Calculated properties

r²SCAN+rVV10 run on Im-3m Cr(100) on P31c Si3N4(10-10) (remark: this method failed a lab check: work of separation) finished: work of separation per unit area = 2.74 J/m^2
r²SCAN+rVV10 run on trigonal Pr2O2S(0001)/hexagonal WS2(0001) finished: work of separation per unit area = 0.41 J/m^2, closest atomic contact across the interface = 2.95 Å, interfacial dipole = -0.07 eV
r²SCAN+rVV10 run on monoclinic Cu6Sn5(100)/cubic MgTe2(110) (remark: this method failed a lab check: work of separation) finished: work of separation per unit area = 1.02 J/m^2
r²SCAN+rVV10 run on W-terminated WC(0001) (tungsten carbide type)–CuZn(110) interface finished: interface separation energy = 3.92 J/m^2, effective work of adhesion min(W_sep, 2γ_metal) = 3.23 J/m^2, equilibrium contact angle = 0 degrees, interfacial distance = 2.20 Å
r²SCAN+rVV10 run on hexagonal SrAgP(0001)/hexagonal BaAl2O4(0001) finished: work of separation per unit area = 1.57 J/m^2, closest atomic contact across the interface = 2.33 Å, interfacial dipole = -1.60 eV
r²SCAN+rVV10 run on bilayer SbAsO4 finished: separation energy per unit area = 0.435 J/m^2, interfacial shear stiffness = 37.8 GPa/nm, interlayer distance between facing atomic planes = 1.938 Å
r²SCAN+rVV10 run on tetragonal Ti5Te4(110)/rhombohedral AlF3(11-20) (remark: this method failed a lab check: work of separation) finished: work of separation per unit area = 0.36 J/m^2
r²SCAN+rVV10 run on cubic HfN(100)/cubic SrMg(100) finished: work of separation per unit area = 1.53 J/m^2, closest atomic contact across the interface = 2.24 Å, contact potential Vc = -1.26 eV
r²SCAN+rVV10 run on cubic LaZn(110)/cubic HoAuSn(110) (remark: this method failed a lab check: work of separation) finished: work of separation per unit area = 2.18 J/m^2
r²SCAN+rVV10 run on NiSi(011) (MnP type)–Cu(111) interface finished: interface separation energy = 2.99 J/m^2, effective work of adhesion min(W_sep, 2γ_metal) = 2.99 J/m^2, equilibrium contact angle = 52 degrees, interfacial distance = 1.74 Å
r²SCAN+rVV10 run on cubic Nb3Te(100)/orthorhombic InSbS3(001) (remark: this method failed a lab check: work of separation) finished: work of separation per unit area = 2.53 J/m^2
r²SCAN+rVV10 run on La2SiO5(−101) (X1 oxyorthosilicate type)–Ag(001) interface (remark: this method failed a lab check: a work of adhesion's change between two substrates) finished: interface separation energy = 0.75 J/m^2, effective work of adhesion min(W_sep, 2γ_metal) = 0.75 J/m^2, equilibrium contact angle = 115 degrees
r²SCAN+rVV10 run on HfN(001) (rock salt type)–Ir(111) interface (remark: this method failed its lab check) finished: interface separation energy = 4.63 J/m^2, effective work of adhesion min(W_sep, 2γ_metal) = 4.63 J/m^2, equilibrium contact angle = 54 degrees
r²SCAN+rVV10 run on P63/mcm Nb5N6(0001) on Fm-3m ScSe(100) finished: work of separation per unit area = 1.29 J/m^2, closest atomic contact across the interface = 2.64 Å, contact potential Vc = 0.41 eV
r²SCAN+rVV10 run on HfO2(210) (Pca21)/trigonal AlPO4(10-10) finished: work of separation per unit area = 1.50 J/m^2, closest atomic contact across the interface = 1.70 Å, interfacial dipole = -1.18 eV
r²SCAN+rVV10 run on Mg(0001) on Ti-ended Ti2AlC(0001) (211 MAX structure) finished: interface separation energy = 2.66 J/m^2, effective work of adhesion min(W_sep, 2γ_metal) = 1.33 J/m^2, equilibrium contact angle = 0 degrees, interfacial distance = 2.64 Å
r²SCAN+rVV10 run on Pnma SnSe(100) on I-42d AgAlSe2(101) finished: work of separation per unit area = 0.39 J/m^2, closest atomic contact across the interface = 2.43 Å, interfacial dipole = -1.29 eV
r²SCAN+rVV10 run on cubic Mo(110)/hexagonal TaGe2(10-10) finished: work of separation per unit area = 4.05 J/m^2, closest atomic contact across the interface = 2.55 Å, contact potential Vc = 0.55 eV
r²SCAN+rVV10 run on P21/m TaSe3(001) on P-4m2 CdZnTe2(112) [zincblende (110)] (remark: this method failed a lab check: work of separation) finished: work of separation per unit area = 0.21 J/m^2
r²SCAN+rVV10 run on orthorhombic SrGd2O4(001)/cubic ZnAl2S4(110) finished: work of separation per unit area = 1.14 J/m^2, closest atomic contact across the interface = 1.87 Å, interfacial dipole = -1.93 eV
r²SCAN+rVV10 run on Im-3m W(110) on Cm ScAl3N4(010) [wurtzite (11-20)] (remark: this method failed a lab check: work of separation) finished: work of separation per unit area = 2.54 J/m^2
r²SCAN+rVV10 run on orthorhombic Ag2SiO3(001)/tetragonal NaMgAs(001) finished: work of separation per unit area = 1.16 J/m^2, closest atomic contact across the interface = 2.13 Å, interfacial dipole = 1.08 eV
r²SCAN+rVV10 run on P4/nmm ThOSe(001) on P-4m2 InGaP2(001) [zincblende (100)] finished: work of separation per unit area = 0.80 J/m^2, closest atomic contact across the interface = 2.69 Å, interfacial dipole = 0.06 eV
r²SCAN+rVV10 run on TiAl-terminated Ti3AlC(111) (antiperovskite type)–Rh(111) interface (remark: this method failed its lab check) finished: interface separation energy = 5.95 J/m^2, effective work of adhesion min(W_sep, 2γ_metal) = 5.34 J/m^2, equilibrium contact angle = 0 degrees